Simulation summary

[r²SCAN+rVV10] initially clean Pt(110) after adsorption of 18.4 Cl atoms per nm², lateral cell area of 0.87 nm² (remark: a rebuilt layer, which a real surface needn't reach; from a provisional projection; its electronic state is in doubt; r2SCAN+rVV10's magnetism here may be an artefact): mean ICOHP in the starting surface of the platinum–platinum back bonds that remain intact, surface Pt subsequently bonded to 1 added Cl = -1.02 eV, final-state average ICOHP of the unbroken back bonds to Pt of surface Pt atoms having 1 added Cl neighbours = -1.18 eV